Simulation summary

Ru–CH$_3$C(CH)C(CH$_2$)CH$_3$ bond cleavage in Ru(CH$_3$C(CH)C(CH$_2$)CH$_3$)(CO)$_3$*, yielding Ru(CO)$_3$* and CH$_3$C(CH)C(CH$_2$)CH$_3$*, on Ru(10$\bar{1}$5) / r2SCAN+rVV10//rev-vdW-DF2 (remark: this method puts whole depositions too far uphill) / ΔE$_r$ (each adsorbed species calculated separately) -0.18 eV
clean (110) surface of molybdenum, reaction [C2H5O]* + HfCl4 → Cl* + [C2H5O]HfCl3 at a full inhibitor layer of ethanol (bound by EtOH → C2H5O* + ½ H2; 5.9 per nm²), less one molecule per cell,, 1.54 nm² cell / r2SCAN+rVV10 (remark: not checked against measurements; the reference layer relaxed to a lower form) / reaction energy with the products still adsorbed, referenced to the separated reactants -1.35 eV / energy of the separated products relative to the separated reactants 0.07 eV